Calculated properties

r2SCAN meta-GGA run on Nb5Mo3 in P4/mmm, #123, at 10 GPa finished: cell length a = 3.188 Å, c-axis length = 12.81 Å, density = 9.599 g/cm³, mean NN distance = 2.739 Å, distance from niobium to the closest atom in its first coordination shell = 2.730 Å, largest Nb–ligand distance in the first coordination shell = 3.267 Å
r2SCAN+rVV10 run on GaIn3N2Sb2 in Pm, #6 finished: cell length a = 5.799 Å, b-axis lattice constant = 3.251 Å, c-axis length = 8.888 Å, density = 6.799 g/cm³, mean NN distance = 2.263 Å, conventional-cell β = 91.67 deg